Calculated properties

* β-Si₃N₄(0001) termination carrying 6.0 NH₂ + 6.0 NH per nm², surface N atom (bonded to 2 H, and to C of the adsorbate; accepting an H bond from N; 1.5 Å above the adsorbate-free surface's top heavy atom) beside reacted butanal (turned into C4H10NO (with NH2 from the slab, on Si)), surface coverage 0.67 nm⁻²: r²SCAN ΔSCF on r²SCAN+rVV10 geometries (remark: its lab check passed, but had no case like this; other products may be lower) N 1s core-level binding energy (CLBE, from the surface's pre-adsorption vacuum level, aligned to one measured peak) 403.57 eV, N 1s BE shift from the substrate signal 3.15 eV, N 1s CLS in the initial-state approximation, relative to the substrate peak 1.80 eV, final-state term of ΔE_B(N 1s) relative to the substrate peak 1.35 eV
* α-cristobalite SiO₂(101) surface with 4.9 single silanol groups per nm², N atom (in C16H42N4Zr; bonded to 2 C and Zr; one of 2 alike) of reacted Zr(NEt2)4 (turned into C16H42N4Zr (with H2 from the slab, on O)), surface coverage 0.61 nm⁻²: PBEsol ΔSCF on r²SCAN+rVV10 geometries (remark: its lab check passed, but had no case like this; other products may be lower) N 1s core-level binding energy (CLBE, from the surface's pre-adsorption vacuum level, aligned to one measured peak) 403.50 eV
* bare Ru(0001), N atom (in C4H12N2Si; bonded to 2 C and Si, and to Ru of the surface) of reacted SiH2(NMe2)2 (split into C4H13N2Si (on Ru) and H (on Ru)), coverage 0.99 per nm²: PBEsol ΔSCF on r²SCAN+rVV10 geometries (remark: its lab check passed, but had no case like this; other products may be lower) nitrogen 1s electron binding energy below the Fermi level after calibration against a single experimental peak 399.02 eV